Computed values

HSE06//r2SCAN+rVV10 predicts that the (10-10) surface of GaN, capped with one F per top-layer Ga and one H per top-layer N, after removal of 6.1 N per nm² with 3 F put in place of each (0.99 nm² cell) has a highest occupied level of the slab's upper half (relative to vacuum) of -9.43 eV and a lowest unoccupied level of the slab's upper half (relative to vacuum) of -5.25 eV.